Calculated properties

4H-carborundum (P6₃mc), started as P63mc by non-SCC DFTB (tight binding) => relative energy E_rel (reference: R3m structure) 4.00 meV per atom